DFT results

solution-phase [Ir(NH3)5(H2O)]⁴⁺ in H2O, octahedral, spin multiplicity 2; ωB97M-V/SMD//B3LYP-D4 with no outer waters; q_IAO(Ir): 1.63 e; avg. IAO charge per bound NH3: 0.40 e; q_IAO(H2O ligand): 0.36 e; intrinsic atomic orbital (IAO) charge of the most positive hydrogen: 0.486 e; spin population at the Ir center: 0.92
aqueous [IrCl3(H2O)3] complex, octahedrally coordinated, singlet spin state; ωB97M-V/SMD//B3LYP-D4 with no outer waters; q_IAO(Ir): 1.09 e; mean IAO charge of the coordinated chlorine atoms: -0.58 e; average IAO charge per water ligand: 0.22 e; intrinsic atomic orbital (IAO) charge of the most positive hydrogen: 0.446 e
[Ir(OH)3(H2O)3]+ in water, octahedral, spin multiplicity 2; ωB97M-V/SMD//B3LYP-D4 with no outer waters; q_IAO(Ir): 1.69 e; average IAO charge per hydroxide ligand: -0.47 e; average IAO charge per water ligand: 0.24 e; intrinsic atomic orbital (IAO) charge of the most positive hydrogen: 0.456 e; spin population at the Ir center: 0.68
[IrCl3(H2O)3]+ in water, octahedral, spin multiplicity 2; ωB97M-V/SMD//B3LYP-D4 with no outer waters; q_IAO(Ir): 1.39 e; mean IAO charge of the coordinated chlorine atoms: -0.38 e; average IAO charge per water ligand: 0.25 e; intrinsic atomic orbital (IAO) charge of the most positive hydrogen: 0.462 e; spin population at the Ir center: 0.76
aqueous [Ir(OH)5(H2O)]²⁻, octahedral, singlet; ωB97M-V/SMD//B3LYP-D4 with no outer waters; q_IAO(Ir): 1.28 e; average IAO charge per hydroxide ligand: -0.69 e; q_IAO(H2O ligand): 0.15 e; intrinsic atomic orbital (IAO) charge of the most positive hydrogen: 0.426 e